intermetallic Co<sub>2</sub>Pd<sub>3</sub>Pt<sub>5</sub>Cu<sub>6</sub> [P1, #1] was studied in HSE06, where its calculated band gap equals 0.0 eV. Cr5Mn [Cmmm] was studied in LDA, where its electronic density of states near the Fermi level (within about 0.4 eV) equals 1.098 states/eV per atom. Within HSE06, a vanadium-for-Cd substitution (site 3 of 4) in MgCd<sub>2</sub>STe<sub>2</sub> [Cm, #8] (sublattice concentration 1/12) is found to have a lattice parameter along the a axis of 16.36 Å, a unit-cell edge length b of 4.443 Å, a length of lattice vector c of 10.61 Å, an average distance from the dopant site to its 4 nearest neighbors of 2.741 Å and a ΔV<sub>atom</sub>/V<sub>atom</sub> of -0.460 %. Within BLYP, ThCr2Si2-type SrCo<sub>2</sub>Si<sub>2</sub>(100) surface [I4/mmm, #139] (3.9 Å thick film) is found to have an electronic density of states near the Fermi level (within about 0.2 eV) of 1.169 states/eV per atom.